At the hybrid DFT (HSE06) level, a 2D sheet of U4O8BrCl3 (remark: doubtful: it includes the strain energy of another functional's geometry) shows a mixing energy relative to isostructural UO2Br and UO2Cl sheets of 0.082 meV/atom.